Computed values

| Crystal | Space group | Theory | Result |
|---|---|---|---|
| LaSn2Te4 | Cmcm, #63 | r²SCAN+rVV10 | field gradient Vzz (La) 10.5 ×10²¹ V/m²; field gradient's asymmetry (La) 0.51; quadrupole coupling size (La) 52.2 MHz; highest NQR line (La) 10.9 MHz; field gradient Vzz (Sn) -8.25 ×10²¹ V/m²; field gradient's asymmetry (Sn) 0.20 |
| CuGa5 | P2_1/m, #11 | DFT-r2SCAN | nearest neighbours (Cu–Ga) 2.46 Å; nearest neighbours (Ga–Ga) 2.54 Å |
| Ba2Pt3AgSi4 | P-4m2, #115 | DFT-r2SCAN | states at the Fermi level 0.49 per eV per atom |
| CaMnTi(PO4)3 | Cc, #9 | r²SCAN+U | electron mass (at 2° from the normal to the bc plane) 0.78 m_e; electron mass (at 2° from c) 3.1 m_e; electron mass (along b) 5.0 m_e |
| LaNiSb | I4_1md, #109 | DFT-r2SCAN | wavelength (dip in reflectance) 460 nm; reflectance (dip in reflectance) 34 % |
| CaTiAs2 | R3m, #160 | DFT-r2SCAN | volume 21.4 Å³/atom |
| Cu3SnF8 | C222, #21 | r²SCAN+U | net spin moment (with spin-orbit coupling) 0.99 μB per formula unit |
| PdNb4Se8 | P6_3/mmc, #194 | DFT-r2SCAN | resistivity times mean free path along worst axis 31.1 ×10⁻¹⁶ Ω m² |
| BaGaSn3 | I4mm, #107 | DFT-r2SCAN | permittivity at 633 nm (ε1) 2.0; permittivity at 633 nm (ε2) 25 |
| RaOs2F12 | P-1 | r²SCAN+rVV10 | volume 14.2 Å³/atom |
| RbAmPo2 | R-3m, #166 | r²SCAN+rVV10 | mean Bader charge (Rb) 0.76 e; mean Bader charge (Am) 1.41 e; mean Bader charge (Po) -1.09 e |
| Y3Mg3PdPt2 | P-62m, #189 | DFT-r2SCAN | interband ε2 (0.5 eV) 89; interband ε2 (0.75 eV) 61; interband ε2 (1 eV) 39; interband ε2 (1.25 eV) 22; interband ε2 (1.5 eV) 15; interband ε2 (2 eV) 16 |